SnScO2(11-20) (space group No. 166), 8.0-Å-thick slab
functional: MS1
DOS within ~0.2 eV of E_F: 0.063 states/eV per atom

VTi2WC4(010) (space group No. 12), 4.5-Å-thick slab
functional: r2SCAN meta-GGA
DOS within ~0.2 eV of E_F: 0.463 states/eV per atom